Computed values

EuNiAs [P63/mmc] by PBE+U => V/N 21 Å³ per atom
Cd6S3Se2Te [No. 123] by PET-MAD-S 1.6 (machine-learned potential) => compression modulus 67 GPa